First-principles data

RPBE + transition-state theory with a kT/h prefactor predicts that an N DB with two Si back bonds near the Si3N4/Al0.25Ga0.75N interfaces on the polar faces (2.7 Å into the amorphous Si3N4 from interface 1, the metal face, (0001), of Al0.25Ga0.75N against Si3N4, total charge 0, reaction: N-H → bare N + H on a nearby anion) (remark: one path at one site in one model; not checked against measurements) has a log10(k_f/s⁻¹) with zero-point energy correction at 125 °C of 3.4 and a log10(k_f/s⁻¹) with zero-point energy correction at 400 °C of 7.5.